* first transition state in the aqueous cleavage of the Si-H bond of Si(SiH3)3-H (a cluster model of silicon) by HF2⁻, 1 further explicit water, etchant at 1 mol/L, associative path; at this point: Si-F forms: ωB97M-V/SMD//B3LYP-D4 Wiberg bond order (WBO) of the silicon–hydrogen bond to the leaving group 0.92, charge of the central Si in Knizia's intrinsic atomic orbital scheme 0.28 e, leaving-hydrogen IAO charge -0.14 e, Wiberg bond order (WBO) of the forming silicon–fluorine bond 0.20